Ti2PdZn in I4/mmm; PBEsol; resistivity times mean free path, ρλ (mean over directions): 6.457 10⁻¹⁶ Ω m²; resistivity times mean free path, ρλ (in the basal plane): 5.715 10⁻¹⁶ Ω m²; resistivity times mean free path, ρλ (along c): 8.723 10⁻¹⁶ Ω m²; Poisson's ratio (Hill average): 0.373; longitudinal speed of sound in a polycrystal: 5.106 km/s; transverse speed of sound in a polycrystal: 2.300 km/s
Mg2Hg3Se3Te2 in R3m, +1.5% biaxial strain in the (0001) plane; B3PW91; calculated smallest direct gap: 0.326 eV
monoclinic Sn4GeSe6 in No. 12; r2SCAN; mean distance from Sn to its 6 nearest neighbours: 2.905 Å; mean distance from Ge to its 6 nearest neighbours: 2.833 Å
orthorhombic AgAl in No. 51; PBEsol; electron-phonon coupling constant λ: 0.291; electrons' mean free path at 300 K: 18.50 nm